First-principles data

## Si: silicon with 1 O and 1 H added, and 1 Si removed, in charge state −1, structure 48d331
PBEsol results
net change in energy since the start: -1.44 eV